With HSE06, we obtain for cubic InB3Sb4 (space group No. 215) a calculated band gap of 0.00 eV.